At the r2SCAN+rVV10 level, K2BeGeSe4 in I-42m shows a volume of 24 Å³/atom.
At the r2SCAN+rVV10 level, Ga2SnI4 in C2/m shows a calculated least direct gap of 1.62 eV.